crystal	symmetry	case	functional	result	experimental value
tungsten dioxide	#136	-	r2SCAN+U	calculated density 10.23 g/cm³; energy above the convex hull of competing phases -15 meV per atom; DOS at the Fermi level 0.05 per eV per atom	WO2 (monoclinic, P21/c): density = 10.8 g/cm³ (298 K)
lithium cadmium chloride (LiCdCl3)	#166	-	vdW-DF3-opt2	calculated density 3.01 g/cm³; energy above the convex hull of competing phases 149 meV per atom	-
LiDyF4	I41/a	-	r²SCAN	calculated density 5.73 g/cm³; energy above the convex hull of competing phases -8 meV per atom	-
Ruddlesden-Popper FeO4Sr2	-	-	r²SCAN	calculated density 5.37 g/cm³; energy above the convex hull of competing phases -22 meV per atom; cohesion energy 5.33 eV per atom; DOS at the Fermi level 0.11 per eV per atom	-
potassium manganese sulfide (KMnS2)	#122	-	GGA-PBE	calculated density 2.70 g/cm³; energy above the convex hull of competing phases 70 meV per atom; cohesion energy 3.57 eV per atom; DOS at the Fermi level 0.32 per eV per atom	-
CrB-type scandium monosilicide	#63	ISPIN = 1	GGA-PBE	calculated density 3.34 g/cm³; cohesion energy 5.18 eV per atom; DOS at the Fermi level 0.53 per eV per atom	ScSi (Cmcm): density = 3.363 g/cm³ (X-ray)
Li3Mn2O5	C2/m	-	r2SCAN+U	calculated density 4.05 g/cm³; energy above the convex hull of competing phases 31 meV per atom	-
zirconium silicate	#166	-	r2SCAN+D4	calculated density 2.60 g/cm³; energy above the convex hull of competing phases 285 meV per atom	ZrSiO4 (zircon, I41/amd): density = 4.7 g/cm³ (mineral)